Task: estimate the RPBE on rescaled r2SCAN geometries result for a freestanding (111) thin film (t = 1.09 nm) of Al2Sc (space group Fd-3m, no. 227) (9 atomic layers, both faces Al-terminated and cut 1.64 Å above the next Sc layer) (remark: not checked against measurements).
Answer: energy ΔE above the bulk crystal at T = 0 K with Al metal as the reservoir for atoms in excess of stoichiometry 0.171 eV/atom and 0 K surface excess energy per nominal area with a metallic Al reservoir for off-stoichiometric atoms 0.81 J/m2

Task: estimate the r2SCAN+rVV10 result for ZrO2:Mg,Ta (6.25 and 12.5 cat%, respectively) in the monoclinic P21/c phase (stress-free, one quasi-random Zr26Ta4Mg2O64 cell) (remark: not checked against measurements).
Answer: shortest lattice parameter of the pseudocubic cell 5.096 Å, b_pc (a_pc ≤ b_pc ≤ c_pc) 5.197 Å and longest pseudocubic axis 5.267 Å

Q: What does optB88-vdW//rev-vdW-DF2 give for SiHBr2 on a tetragonal MoSi2(110) surface terminated by both Mo and Si atoms (remark: the same calculation in rev-vdW-DF2 missed its lab check; some starts fell apart, so it may be short-lived)?
A: The formation energy referenced to gas-phase HBr, SiH4 and H2 is -3.48 eV.

Task: estimate the ωB97X-D3(BJ) result for the gas-phase adduct of Ti(OH)3Cl with H2O preceding protonolysis to Ti(OH)4 and HCl (singlet).
Answer: hydrogen–chlorine distance for the bond that the reaction forms 2.59 Å and H-Cl MBO (bond formed on reaction) 0.03

Task: estimate the transition-state theory with Eckart tunneling on ωB97M-V//ωB97X-D3(BJ) (ωB97X-V for some structures) result for the metathesis reaction RuOF4 + Al(C2H5)3 → RuO(C2H5)F3 + Al(C2H5)2F in the gas phase (remark: not checked against measurements; overstated, as the saddle lies below the reactants).
Answer: log10 P_rxn (per collision, T = 100 °C, high-pressure limit) -1.6, log10 P_rxn (per collision, T = 200 °C, high-pressure limit) -2.5, log10 P_rxn (per collision, T = 300 °C, high-pressure limit) -3.0 and log10 P_rxn (per collision, T = 400 °C, high-pressure limit) -3.4

Task: estimate the RPBE on r2SCAN geometries result for a Mo-on-Hf substitution in HfB2 (hafnium diboride) (space group P6/mmm, no. 191) (rich limits set by the pure elements or spontaneous vacancies, ignoring other compounds) (remark: not checked against measurements; may not be converged with the cell's size).
Answer: Mo impurity formation energy in the Hf-rich limit, referenced to bulk Mo 2.30 eV and Mo impurity formation energy in the B-rich limit, referenced to bulk Mo -0.64 eV

Q: What does r2SCAN give for an O atom (bonded to 1 In, 1 Ga and 2 Zn; 3.17 Å from the defect) at interstitial H (charge -1; as a hydroxyl; nearest metals In at 2.4 Å, In at 2.6 Å, Zn at 2.6 Å, Zn at 2.8 Å and Ga at 2.9 Å) in amorphous InGaZnO4 quenched at 270 K/ps (remark: not checked against measurements; a learned potential made the glass; it may ionize in a larger cell; metals trap two of the electrons, and in HSE06 such forms are almost never as stable as charge +1; includes a lasting rearrangement of the glass; without the cell's charged background, about 0.2 eV higher per unit of positive charge; with the core hole its sign may differ)?
A: The initial-state ΔBE(O 1s) vs. the O mean in the defect-free film is 0.25 eV and the O 1s binding energy shift without final-state effects, relative to the same atom in the absence of the defect is -0.11 eV.

Task: estimate the r2SCAN result for a H interstitial defect adjacent to a vacant O site in monoclinic hafnium oxide (on the O site with 3 Hf neighbours at a mean 2.08 Å, net spin 0 μB at charge +3 and 1 μB at charge +2) (remark: one charge is never the lowest (negative U); the pair isn't bound at some charges; the host also self-traps holes; such barriers missed their lab check, and real ones can be far lower).
Answer: classical hole trapping barrier from configuration-coordinate potential energy curves, defect charge +2 before capture 0.57 eV and E_b (Marcus), hole capture, q = +2 0.50 eV

Q: What does PBEsol (partly with r2SCAN force constants) + T-matrix and Boltzmann transport give for a Fe interstitial defect in alpha-alumina (charge +3, 1 unpaired electron, no free-carrier scattering, 1e20 defects/cm³, averaged over directions) (remark: the same calculation in r2SCAN missed its lab check on dopants that give free carriers; the defect's scattering is probably a little low; leaves out scattering by the defect's spin or reorientation; sensitive to a small gap between the defect's levels)?
A: The κ_L (300 K, massless defect, IFC perturbation only) is 27.6 W/m·K.

Q: What does r2SCAN give for an In atom (bonded to 5 O; 2.80 Å from the defect) at an O vacancy (charge 0; the missing O was bonded to 3 In and 1 Zn; nearest metals Zn at 1.6 Å, In at 2.1 Å, In at 2.3 Å, In at 2.8 Å and In at 2.9 Å) in In-Ga-Zn oxide (amorphous, 5:1:6 metal atomic ratio) (remark: not checked against measurements; a learned potential made the glass; with the core hole its sign may differ)?
A: The initial-state ΔBE(In 1s) vs. the In mean in the defect-free film is 0.40 eV and the In 1s binding energy shift without final-state effects, relative to the same atom in the absence of the defect is -0.02 eV.

Task: estimate the optB88-vdW on rev-vdW-DF2 geometries result for an ordered monolayer of the phosphonic acid C10H6F17O3P (R-PO(OH)2 → RPO3H* + ½ H2, R = 1H,1H,2H,2H-perfluorodecyl) on clean Ti(0001) (3.37 molecules per nm², 1 per cell) (remark: not checked against measurements; r2SCAN+rVV10's magnetism here may be an artefact; noisy by about 0.05 eV).
Answer: surface work function prior to functionalisation 4.58 eV

Q: What does r2SCAN give for a Zn atom (bonded to 5 O; 3.70 Å from the defect) at an O vacancy with one H 2.1 Å away (charge -1; as H on metal; the missing O was bonded to 2 In and 1 Ga; the metals nearest to the vacant site are Ga at 1.5 Å, In at 1.7 Å, In at 2.3 Å, Ga at 3.8 Å and In at 3.9 Å) in In-Ga-Zn oxide (amorphous, 2:1:1 metal atomic ratio) (remark: such values missed their lab check; a learned potential made the glass; metals trap two of the electrons, and in HSE06 such forms are almost never as stable as charge +1)?
A: The C_Q (e²qQ/h) of ⁶⁷Zn is -10.5 MHz and the EFG tensor asymmetry is 0.75.

Q: What does RPBE on r2SCAN geometries give for Fe migration by the vacancy mechanism in NiSi2 (space group Fm-3m) (on Ni's site, paired with a vacancy of Ni) (remark: not checked against measurements; activation energies built on it missed their lab check)?
A: The barrier to long-range 3D migration is 3.89 eV and the E_saddle,max (solute hops) − E_min (solute–vacancy pair) is 3.89 eV.

Task: estimate the rev-vdW-DF2 with HSE06 band edges result for an As-on-Pb substitution in rock salt lead selenide (space group Fm-3m, no. 225) (with the pure elements as reservoirs) (remark: not checked against measurements).
Answer: formation energy for E_F in the middle of the band gap 1.53 eV and most stable charge state with the Fermi level at midgap 1 e

Q: What does r2SCAN+rVV10 give for free-standing α-Al2O3 in the corundum structure (R-3c, (0001) slab, thickness = 7 cation layers) (indexed on a 4.8 × 4.8 × 13.0 Å cell, 2×2 cell, bare, doped with 1 Y for Al per 78 Å² cell, dopants in the middle layers) (remark: not checked against measurements)?
A: The mean change on doping in the bond vectors of cation layer 1, counted from the surface, mean of both faces is 0.01 Å, the mean change on doping in the bond vectors of cation layer 2, counted from the surface, mean of both faces is 0.02 Å, the mean change on doping in the bond vectors of cation layer 3, counted from the surface, mean of both faces is 0.05 Å and the mean change on doping in the bond vectors of cation layer 4, counted from the surface, mean of both faces is 0.11 Å.

Task: estimate the HSE06 result for Mg on Ga's site next to O on P's site in zinc-blende GaP (space group F-43m) (in its lowest form at each charge) (remark: not checked against measurements).
Answer: (0/-1) charge transition level above the VBM at -1.5% hydrostatic volume change 1.695 eV, (0/-1) charge transition level above the VBM at +1.5% hydrostatic volume change 1.600 eV, E_v-referenced 0/-1 charge-state transition energy at -2% biaxial strain in the (001) plane, most favourable orientation 1.524 eV, E_v-referenced 0/-1 charge-state transition energy at +2% biaxial strain in the (001) plane, most favourable orientation 1.389 eV, (0/-1) charge transition level above the VBM at -1% strain under uniaxial stress along [110], most favorable defect orientation 1.562 eV and (0/-1) charge transition level above the VBM at +1% strain under uniaxial stress along [110], most favorable defect orientation 1.552 eV

Q: What does rev-vdW-DF2//r2SCAN+rVV10 give for the etch step *GaCl + HCl(g) → *GaCl-Cl + H (on 1 As), where Cl is shared with In (HCl splitting its H-Cl bond; once the site has reacted with 1 HCl) on pristine In0.5Ga0.5As(110) (1.46 nm² cell) (remark: not checked against measurements; a barrierless path may exist; the alloy is an ordered stand-in; the molecule first splits at other atoms)?
A: The activation energy, E_a, relative to an intermediate is 0.45 eV, the transition-state energy relative to the separated reactants is -0.35 eV and the energy barrier for the reverse reaction, starting from an intermediate is 0.40 eV.

Task: estimate the r2SCAN result for a Ge-on-Ru substitution in RuSi (ruthenium monosilicide) (space group Pm-3m, no. 221) (remark: not checked against measurements; may not be converged with the cell's size).
Answer: Ge impurity formation energy, referenced to bulk Ge and bulk Ru 5.36 eV

Task: estimate the r2SCAN-D4/SMD//B3LYP-D4 result for the aqueous reaction HCl + Al(NH2)2(NH3)(NHAl(NH2)2(NH3)) → AlCl(NH2)2(NH3) + Al(NH2)3(NH3) (undissociated molecules at 1 mol/L in pure water, no explicit solvent) (remark: checked against only a few measurements).
Answer: Gibbs free energy of reaction at 25 °C -97.3 kJ/mol

Q: What does LC-ωPBE-D3(BJ)/SMD//B3LYP-D4 give for the aqueous oxidation of the Ge-Si bond of GeH(SiH3)(OH)-SiH3 (a cluster model of SiGe) by ClO⁻ (3 further explicit waters, etchant at 1 mol/L, multistep oxidation) (remark: this method missed its lab check)?
A: The ΔG_RC relative to isolated reactants (T = 25 °C) is 22.9 kJ/mol, the first transition-state free energy referenced to the reactants at infinite separation (silicon–oxygen bond formation, 25 °C) is 46.2 kJ/mol, the Gibbs energy of the uncleaved intermediate referenced to infinitely separated reactants at 25 °C is 44.0 kJ/mol, the Gibbs energy of the second transition state relative to the separated reactants (Ge-O forms, Ge-Si breaks and O-Cl breaks, 25 °C) is 66.3 kJ/mol and the G(product complex) − G(separated reactants) at 25 °C is -400.8 kJ/mol.

Task: estimate the optB88-vdW//rev-vdW-DF2 result for SiHI2 adsorbed on the Cp-precovered, Co/Si-terminated CoSi(100) surface (1.9 Cp/nm²) (1.56 nm² cell) (remark: the same calculation in rev-vdW-DF2 missed its lab check on clean surfaces; the clean surface's cell may differ in width).
Answer: change in adsorbate binding energy from the clean surface (positive = weakened, negative = strengthened) 0.17 eV

Q: What does r2SCAN give for oxygen vacancy with incorporated fluorine near the interface between amorphous Al2O3 and the amorphous In3GaZn2O8 beneath it (6.7 Å into the amorphous In3GaZn2O8 from interface 2) (remark: one site in one model; the defect moves or rebonds away from this site; a lower structure may be missing; includes a wider rearrangement of the stack; its depth differs with its charge; not checked against measurements)?
A: The energy change on passivation, atoms exchanged with F2 molecules, Fermi level at midgap of amorphous In3GaZn2O8 (negative if exothermic) is -2.79 eV and the passivation reaction energy with HF as source and 1/2 H2 as by-product, E_F at mid-gap of amorphous In3GaZn2O8 (negative if exothermic) is 0.03 eV.

Q: What does r2SCAN with half a core hole give for an O atom (of a hydroxyl; neighbours Zn at 2.04 Å (which has 4 O), In at 2.25 Å (6 O), In at 2.37 Å (6 O); H at 0.969 Å; 0.97 Å from the defect) at interstitial H (charge +1; as a hydroxyl; nearest metals Zn at 2.3 Å, Zn at 2.3 Å, In at 2.5 Å, In at 2.6 Å and In at 2.7 Å) in amorphous In-Zn oxide (In:Zn = 5:1) (remark: such values missed their lab check; a learned potential made the glass)?
A: The O K-edge XAS onset shift vs. the same atom in the defect-free structure is 2.34 eV and the change in oxygen K-edge X-ray absorption centroid energy from that of the same atom without the defect is 1.37 eV.

Q: What does r2SCAN give for a Ga atom (bonded to 4 O; 3.71 Å from the defect) at interstitial H (charge +1; as a hydroxyl; nearest metals Zn at 2.4 Å, In at 2.6 Å, Zn at 2.8 Å, Ga at 3.2 Å and Ga at 3.4 Å) in In-Ga-Zn oxide (amorphous, 3:2:1 metal atomic ratio) (remark: not checked against measurements; a learned potential made the glass; without the cell's charged background, about 0.2 eV higher per unit of positive charge; with the core hole its sign may differ)?
A: The initial-state ΔBE(Ga 1s) vs. the Ga mean in the defect-free film is 0.49 eV and the Ga 1s binding energy shift without final-state effects, relative to the same atom in the absence of the defect is 0.01 eV.